DFT results

InGaSeTe, two-dimensional (2D) nanosheet, 180°-twisted bilayer with Se in the hollow position by HSE06@PBE (remark: doubtful) → ionization potential 5.08 eV
InGaSSe, sheet, two layers, turned 180°, Se over S by PBEsol+D3 (remark: doubtful) → ionization potential 5.80 eV
WSe2, sheet by r²SCAN → ionization potential 5.29 eV
InS, two-dimensional (2D) nanosheet by PBE+rVV10L → ionization potential 6.41 eV
GaSe, two-dimensional (2D) nanosheet, 180°-twisted bilayer, Se-on-Ga stacking by rev-vdW-DF2 → ionization potential 5.67 eV
WS2, sheet by LDA → ionization potential 5.93 eV
BiSbSeTe2, two-dimensional (2D) nanosheet, 180°-twisted bilayer, Te-on-Sb stacking by PBEsol+D3 → ionization potential 4.79 eV
MoS2, sheet, two layers, turned 180°, S over S by GGA-PBE → ionization potential 5.68 eV